{"formula": "Si24Se47S", "sg": "P1", "xc": "rev-vdW-DF2", "density [g/cm3]": 3.68, "formation energy ΔEcp relative to the most competing phases [meV/atom]": 18}
{"formula": "Cd15BeO16", "sg": "Im-3m", "case": "no spin", "xc": "HSE06", "density [g/cm3]": 8.02}
{"formula": "Rh6Nb7", "sg": "R-3m, no. 166", "xc": "r²SCAN", "density [g/cm3]": 10.04, "formation energy ΔEcp relative to the most competing phases [meV/atom]": 18, "cohesive energy (E_coh) [eV per atom]": 6.39, "density of states at the Fermi level [per eV per atom]": 0.88}
{"formula": "barium trisulfide (BaS3)", "sg": "P-421m, no. 113", "xc": "r²SCAN", "density [g/cm3]": 3.85, "formation energy ΔEcp relative to the most competing phases [meV/atom]": -28, "cohesive energy (E_coh) [eV per atom]": 4.01, "experiment": "density 3.94 g/cm³"}
{"formula": "PtGeSe", "sg": "Pca21", "xc": "r2SCAN+rVV10", "density [g/cm3]": 10.45, "formation energy ΔEcp relative to the most competing phases [meV/atom]": -201, "cohesive energy (E_coh) [eV per atom]": 4.92, "experiment": "density 10.57 g/cm³ (X-ray density)"}
{"formula": "AlCdSbTe", "sg": "Pmm2, no. 25", "xc": "r2SCAN+rVV10", "density [g/cm3]": 5.09, "formation energy ΔEcp relative to the most competing phases [meV/atom]": 64, "cohesive energy (E_coh) [eV per atom]": 2.91}
{"formula": "Sc3PbTe2", "sg": "Immm, no. 71", "xc": "r2SCAN+rVV10", "density [g/cm3]": 6.47, "formation energy ΔEcp relative to the most competing phases [meV/atom]": 18, "cohesive energy (E_coh) [eV per atom]": 4.55, "density of states at the Fermi level [per eV per atom]": 0.41}
{"formula": "Rh2MnTe4", "sg": "C2/m, no. 12", "xc": "r2SCAN+rVV10", "density [g/cm3]": 7.60, "formation energy ΔEcp relative to the most competing phases [meV/atom]": 104, "cohesive energy (E_coh) [eV per atom]": 3.97, "density of states at the Fermi level [per eV per atom]": 0.42}
{"formula": "LaRuSn2", "sg": "Cmcm", "xc": "r²SCAN", "density [g/cm3]": 8.40, "formation energy ΔEcp relative to the most competing phases [meV/atom]": 18, "cohesive energy (E_coh) [eV per atom]": 4.77, "density of states at the Fermi level [per eV per atom]": 0.51}
{"formula": "Mg2GeO4", "sg": "Fd-3m", "xc": "r2SCAN+U", "density [g/cm3]": 4.39, "formation energy ΔEcp relative to the most competing phases [meV/atom]": -18, "experiment": "density 4.389 g/cm³ (spinel, single crystal, 298 K)"}
{"formula": "Bi8Al15WAs8", "sg": "C2, no. 5", "xc": "r2SCAN+rVV10", "density [g/cm3]": 5.51, "formation energy ΔEcp relative to the most competing phases [meV/atom]": 209, "cohesive energy (E_coh) [eV per atom]": 3.55}
{"formula": "TiHf2O6", "sg": "C2/m, no. 12", "xc": "r2SCAN+U", "density [g/cm3]": 8.51, "formation energy ΔEcp relative to the most competing phases [meV/atom]": 97}